Q: What does PBE0 give for Zn4S2SeTe (I-42m)?
A: The calculated smallest direct gap is 2.987 eV.

Q: What does hybrid DFT (HSE06) give for Al2In5P4As3 (R3m) (biaxial ε∥ = +1.6%, (0001) plane)?
A: The lowest optical phonon frequency at Γ (imaginary shown as negative) is 31.63 cm-1.

Q: What does r2SCANh give for CsCdSb (P63/mmc)?
A: The calculated smallest direct gap is 0.857 eV.

Q: What does DFT (r2SCAN) give for MnW3B8 (manganese tungsten boride) (Fmmm) (remark: not the ground state)?
A: The average distance between W and its 12 nearest neighbours is 2.396 Å.